{"compound": "isolated Rh adatom on Zn(0001) at an A step (square microfacet)", "method": "RPBE", "remark": "the same calculation in r2SCAN+rVV10 missed its lab check on barriers; the adatom is metastable, as it's lower once it enters or rearranges the surface; the adatom is partly embedded, or the surface buckles under it", "ledge diffusion barrier, hopping at the foot of the step [eV]": 0.006}
{"compound": "Y3Al5O12 garnet", "system": "Nb dopant on an Al site, Wyckoff 16a site, 6-fold coordinated by O, mean neighbour distance 1.92 Å", "method": "r2SCAN with HSE06 band edges", "zero-phonon line (ZPL) for hole capture at q = +1 [eV]": 3.94, "reorganization energy for hole capture by the q = +1 defect [eV]": 1.17, "mean energy of the phonons coupled to hole capture by a centre of charge +1 [meV]": 83, "lower bound on the electron–phonon coupling strength (Huang–Rhys S) for hole capture at defect charge +1": 14.1, "classical energy barrier for hole capture by multiphonon emission at charge +1 [eV]": 1.64, "free-to-bound emission linewidth at 300 K (hole capture in charge state +1) [eV]": 0.76}
{"compound": "bare Pt(111)", "system": "ordered monolayer of the alcohol C18H38O (R-OH → RO* + ½ H2, R = octadecyl)", "method": "r2SCAN+rVV10 on rev-vdW-DF2 geometries", "remark": "this kind of calculation missed its lab check", "grafting density σ with minimum energy per molecule (σ = 3.75, 4.28 or 5) [molecules/nm²]": 3.75}
{"compound": "reconstructed amorphous SiO2 with F", "system": "one impact of a neutral 5 eV F atom, perpendicular impact, aimed 0.56 Å laterally from a F atom lying 1.4 Å beneath the top and 0.92 Å from a Si atom 2.3 Å beneath the top, 0 K slab", "method": "RPBE on r2SCAN geometries", "remark": "not checked against measurements; one trajectory, not a mean; a learned potential made the glass", "residual energy change of the relaxed slab with the F and everything it emitted, at rest, versus the pristine slab and the isolated projectile [eV]": -0.60}
{"compound": "aqueous cleavage of the Ge-Si bond of GeH2-Si on an edge of a ten-atom cage cut from silicon and capped with H, as on a (100) face, with Si elsewhere (a cluster model of SiGe) by water", "system": "direct reaction in pure water with 3 more waters included explicitly, no intermediate adduct", "method": "ωB97M-V/SMD//B3LYP-D4", "remark": "this method missed its lab check; no saddle was found, so a constrained structure stands in for it", "electronic energy of TS1 relative to separated reactants, Ge–O forming and Ge–Si breaking [kJ/mol]": 129.5}
{"compound": "P21/c-phase ZrO2 with 3.12% of cation sites La, 3.12% of cation sites Sc and 1.56% of O sites vacant to compensate charge", "system": "zero external stress, random alloy modelled by one Zr30LaScO63 SQS", "method": "r²SCAN", "mean static relative permittivity at constant strain": 20.5, "lowest principal clamped static permittivity ε^S": 17.3, "intermediate principal static dielectric constant at constant strain": 21.6, "largest principal static dielectric constant at fixed strain": 22.7}
{"compound": "breaking of the Si-N bond by OH⁻(aq) in SiN_x modeled as the cluster SiF3-N(SiH3)2", "system": "associative path, 1 extra explicit water, 1 M etchant", "method": "r2SCAN-D4/SMD//B3LYP-D4", "remark": "this method missed its lab check; no saddle was found, so a constrained structure stands in for it; with so few waters the separated reactants lie too high, so the etchant seems too reactive", "Gibbs energy of activation for TS1 measured from the separated reactants (Si-O formation and H transfer, 25 °C) [kJ/mol]": 26.6}
{"compound": "Ga-Zn-O in the amorphous phase (Ga:Zn at. ratio 1:2)", "system": "Ga atom (bonded to 4 O; 2.49 Å from the defect) at an O vacancy (charge +2; the missing O was bonded to 2 Ga and 2 Zn; nearest metals Zn at 2.1 Å, Ga at 2.2 Å, Ga at 2.5 Å, Zn at 2.6 Å and Zn at 3.1 Å)", "method": "HSE06 on r2SCAN geometries", "remark": "such values missed their lab check; a learned potential made the glass; includes a lasting rearrangement of the glass", "⁷¹Ga quadrupolar coupling constant C_Q [MHz]": 36.6}
{"compound": "dimerized Si(100) (2×1) with a monolayer of H, one on each dimer atom", "system": "C atom (in C5H7NiO2; bonded to 3 H and C; one of 2 alike) of the adsorbed product of the step Si-H* + Ni(acac)2 → Si-Ni(acac)* + Hacac, surface coverage 0.85 nm⁻²", "method": "r2SCAN ΔSCF on r2SCAN+rVV10 geometries", "remark": "not checked against measurements; the product may have lower forms", "core-level C 1s binding-energy shift (relative to C bonded to 3 H and C in gaseous Ni(acac)2) [eV]": -0.81, "initial-state part of the C 1s shift (relative to C bonded to 3 H and C in gaseous Ni(acac)2) [eV]": 0.31, "final-state (screening) part of the C 1s shift (relative to C bonded to 3 H and C in gaseous Ni(acac)2) [eV]": -1.12}
{"compound": "interstitial H near the interface of amorphous Al2O3 on SnO(001)", "system": "depth 5.3 Å in SnO from interface 2, O-bonded (1) at charge +1, Sn-bonded (2) at charge -1", "method": "HSE06+D3(BJ)", "remark": "one site in one model; one charge is only metastable; this method missed its lab check", "trap energy E_T − E_V for the +1/0 transition, with respect to the SnO valence band [eV]": 0.83, "trap level (+1/0) below E_C of SnO [eV]": -0.59, "+1/0 CTL referenced to the VBM of amorphous Al2O3 [eV]": 4.07, "E_CBM(a-Al2O3) − ε(+1/0) [eV]": 1.37, "trap energy E_T − E_V for the +1/-1 transition, with respect to the SnO valence band [eV]": 0.53, "trap level (+1/-1) below E_C of SnO [eV]": -0.29}
{"compound": "monoclinic ZrO2", "system": "defect pair of a N dopant on an O site and a N dopant on an O site, charge +2, spin 1, on the O site with 3 Zr at a mean 2.09 Å and the O site with 3 Zr at a mean 2.09 Å, about C1 symmetry, nucleus: O with 3 Zr at 2.07 to 2.12 Å, 2.67 Å from the atom with the most spin", "method": "r2SCAN on HSE06 geometries", "remark": "the ground state is unsure", "¹⁷O quadrupole coupling constant [MHz]": -0.79, "net unpaired spin inside the atomic Voronoi polyhedron [electrons]": 0.025}
{"compound": "slab model of the orthorhombic Pca21 Hf0.5Zr0.5O2 (001) surface (free-standing, 6 cation layers)", "system": "c as polar axis, alternating Hf and Zr planes, 1×2 cell, positive face terminated by 2 OH⁻ and negative face by 2 H⁺, 1 Ba for Hf with 1 O vacancy per cell of 53 Å², dopants in the mid-slab layers", "method": "r2SCAN on r2SCAN+rVV10 geometries", "remark": "not checked against measurements; includes a rearrangement of a face; sensitive to the arrangement of H; its sign can depend on which middle layer the dopants took", "E_vac offset change vs. undoped film (P+ face minus P− face) [eV]": -0.41}
{"compound": "clean C54 TiSi2(001) surface", "system": "Si atom (bonded to 2 Cl, and to 2 Si and 2 Ti of the surface) of intact adsorbed SiCl2, surface coverage 0.64 nm⁻²", "method": "r2SCAN ΔSCF on r2SCAN+rVV10 geometries", "remark": "its lab check passed, but had no case like this; the thin slab distorts; the surface is metastable, as it has a lower form; at best metastable, as a reacted form is lower", "Si 2p3/2 core-level binding energy (CLBE, Fermi-level reference, aligned to one measured peak) [eV]": 100.48, "binding energy offset of the silicon 2p3/2 photoemission peak from the substrate's own peak [eV]": 1.51, "initial-state part of BE(Si 2p3/2) − BE(substrate Si 2p3/2) [eV]": 1.50, "relaxation contribution to the Si 2p3/2 chemical shift with respect to the substrate peak [eV]": 0.01}
{"compound": "cubic Y2O3", "space_group": "Ia-3", "system": "Al on Y's site next to a vacancy of O, charge +2, on the Y site with 6 O at 2.25 to 2.33 Å", "method": "r²SCAN", "remark": "such values missed their lab check", "O 1s initial-state CLS (binding-energy scale, perfect-crystal reference) of one atom at a distance of 1.7 Å from the defect centre [eV]": 1.06, "O 1s initial-state CLS (binding-energy scale, perfect-crystal reference) of one atom at a distance of 1.8 Å from the defect centre [eV]": 0.93, "O 1s initial-state CLS (binding-energy scale, perfect-crystal reference) of one atom at a distance of 2.6 Å from the defect centre [eV]": 0.60, "initial-state O 1s core-level binding-energy shift relative to the perfect crystal (single atom 3.0 Å from the defect center, lower value of the 2 inequivalent sites at that distance) [eV]": -0.21, "O 1s BE(defective) − BE(pristine), initial state only, single atom, higher-valued of 2 kinds of site at 3.0 Å from the defect centre [eV]": 0.81, "O 1s initial-state CLS (binding-energy scale, perfect-crystal reference) of one atom at a distance of 3.5 Å from the defect centre [eV]": 0.76}
{"compound": "amorphous indium gallium zinc oxide with an atomic ratio of In:Ga:Zn = 2:1:3", "system": "Ga atom (bonded to 5 O; 3.29 Å from the defect) at two interstitial H from a split H2 (charge 0; as one H on metal and a hydroxyl; the metals nearest to either H are Zn at 1.7 Å, Zn at 1.8 Å, Zn at 2.2 Å, In at 2.6 Å and In at 2.8 Å)", "method": "r²SCAN", "remark": "not checked against measurements; a learned potential made the glass; with the core hole its sign may differ", "initial-state Ga 1s core-level binding energy shift relative to the Ga average in the defect-free film [eV]": 0.10, "initial-state contribution to the Ga 1s binding energy shift, referenced to the same atom with no defect present [eV]": 0.03}
{"compound": "rutile TiO2", "space_group": "P4_2/mnm", "system": "Tc dopant on a Ti site, charge 0, spin 3/2, about D2h symmetry, nucleus: O with 2 Ti at 1.94 to 1.96 Å and 1 Tc at 1.99 Å, 1.99 Å from the atom with the most spin, mean of 4 alike", "method": "r2SCAN on HSE06 geometries", "remark": "the sign means little, as η is near 1", "¹⁷O quadrupole coupling constant [MHz]": -2.55}
{"compound": "cation-codoped polar orthorhombic HfO2 containing Sr (3.12% of cation sites) and Nb (6.25% of cation sites)", "system": "zero external stress, random alloy modelled by one Hf29Nb2SrO64 SQS", "method": "HSE06 on r2SCAN+rVV10 geometries", "remark": "not checked against measurements", "theoretical band-gap energy (counting any defect levels) [eV]": 4.56}
{"compound": "SiH2I2* dissociation into SiHI2* and H* on the Si-terminated (112) surface of tetragonal MoSi2 with 6.5 preadsorbed Br atoms per nm²", "system": "1.24 nm² surface supercell", "method": "harmonic transition-state theory on RPBE//rev-vdW-DF2", "remark": "the layer has a lower arrangement that the search missed; the surface itself rearranges; the layer rearranges into a higher form than its reference, and a lower one may exist", "base-10 logarithm of the reaction probability per incident gas molecule at 300 °C, if not blocked by the layer": -28.5}
{"compound": "gaseous TiCl3(hmds)", "system": "name: (bis(trimethylsilyl)amido)trichlorotitanium", "method": "ωB97X-D3(BJ)", "distance from the Ti centre to the nearest ligand Cl atom [Å]": 2.188, "maximum centre-to-ligand Ti–Cl distance [Å]": 2.204, "d(Ti–N) [Å]": 1.807, "θ_min(Cl–Ti–Cl) [degrees]": 106, "maximum Cl–Ti–Cl valence angle [degrees]": 114, "min ∠Cl-Ti-N [degrees]": 109}
{"compound": "conversion of the ring species cyclo[CCHCH(O)CH2CH2CH]* to cyclo[CCCH2CH2CH(O)CH]* with release of H* onto W(110)", "method": "non-spin-polarized r2SCAN+rVV10//rev-vdW-DF2", "remark": "the same calculation in rev-vdW-DF2 missed its lab check; these minima needn't be the lowest", "forward barrier height from the neighbouring reactant-side minimum to the transition state [eV]": 0.292, "reverse barrier from the local minimum just after the transition state [eV]": 1.288}
{"compound": "zinc-blende GeSi", "space_group": "F-43m", "system": "Cr interstitial defect, ordered structure, charge state +1, 5 unpaired electrons, free-carrier scattering neglected, defect concentration 1 × 10²⁰ cm⁻³", "method": "PBEsol (partly with r2SCAN force constants) + T-matrix and Boltzmann transport", "remark": "the same calculation in r2SCAN missed its lab check on dopants that give free carriers; leaves out scattering by the defect's spin or reorientation; the real, disordered material conducts heat much less well", "mean defect-induced phonon scattering rate at 0.5 THz [ns⁻¹]": 0.013, "mean defect-induced phonon scattering rate at 1 THz [ns⁻¹]": 0.28, "mean defect-induced phonon scattering rate at 1.5 THz [ns⁻¹]": 2.7, "mean defect-induced phonon scattering rate at 2 THz [ns⁻¹]": 46, "mean defect-induced phonon scattering rate at 3 THz [ns⁻¹]": 43, "mean defect-induced phonon scattering rate at 4 THz [ns⁻¹]": 54}
{"compound": "clean GaAs(111)A-2×2", "system": "reaction CCl4(g) → CCl3* + Cl* (dissociative adsorption; CCl3 goes to the As atom and Cl to the Ga atom) at two bonded surface atoms (bare Ga and bare As), 1.66 nm² cell", "method": "transition-state theory on HSE06-D3(BJ)//r2SCAN+rVV10", "remark": "r2SCAN+rVV10 missed its lab check on barriers", "base-10 logarithm of the per-site rate (s⁻¹, per free site) of barrier crossing from the gas at 1 Torr and 400 °C": 1.0, "base-10 logarithm of the per-site rate (s⁻¹, per free site) of barrier crossing from the gas at 1 Torr and 550 °C": 1.3, "base-10 logarithm of the per-site rate (s⁻¹, per free site) of barrier crossing from the gas at 1 Torr and 700 °C": 1.6, "log10(k/s⁻¹) from the adsorbed state at 400 °C": 8.0, "log10(k/s⁻¹) from the adsorbed state at 550 °C": 8.9, "log10(k/s⁻¹) from the adsorbed state at 700 °C": 9.6}
{"compound": "glassy TiSi2O6", "system": "one H2O molecule, at one cell's bottleneck, in a ring of 4 Ti, 6 Si and 10 O atoms, centred 2.05 Å from the nearest atom of the undisturbed glass, closest contact H to O 1.82 Å, at the transition state", "method": "r2SCAN+rVV10", "remark": "a learned potential made the glass; a lower path may be missing", "7th largest harmonic wavenumber of the guest species with the host immobilized [1/cm]": 290, "8th largest harmonic wavenumber of the guest species with the host immobilized [1/cm]": 230}
{"compound": "In-Ga-O in the amorphous phase (In:Ga at. ratio 1:2)", "system": "O atom (of a hydroxyl; neighbours Ga at 2.09 Å (which has 5 O), In at 2.23 Å (5 O), In at 2.35 Å (6 O); H at 1.007 Å; 1.01 Å from the defect) at interstitial H (charge +1; as a hydroxyl; nearest metals Ga at 2.3 Å, In at 2.4 Å, In at 2.6 Å, Ga at 2.7 Å and In at 2.9 Å)", "method": "LAK with a full core hole on r2SCAN geometries", "remark": "such values missed their lab check; a learned potential made the glass", "oxygen K-edge absorption threshold shift ΔE relative to the same atom in the absence of the defect [eV]": 1.84, "O K-edge XANES centroid shift (same atom, with defect minus without) [eV]": 1.29}